Computed values

Calculations on In substituting for Hf near the a-HfO2/a-InGaZn4O7 interface (1.1 Å into the amorphous HfO2 from interface 2, at a site bonded to 6 O) with TASK (remark: one site in one model; shallow levels aren't counted) yield an equilibrium trap charge state with E_F at E_v of a-InGaZn4O7 of 1 e and a defect charge state with the Fermi level at the conduction band edge of amorphous InGaZn4O7 of -1 e.

Calculations on C_O with added H near the a-Al2O3/a-InGaZn4O7 interface (0.3 Å into the amorphous Al2O3 from interface 1) with DFT (r2SCAN) (remark: one site in one model; shallow levels aren't counted; the passivant doesn't stay bonded at the defect; a nearby site is lower; a lower state of another sort isn't counted; includes a wider rearrangement of the stack) yield an equilibrium trap charge state with E_F at E_v of a-InGaZn4O7 of 7 e and a defect charge state with the Fermi level at the conduction band edge of amorphous InGaZn4O7 of 3 e.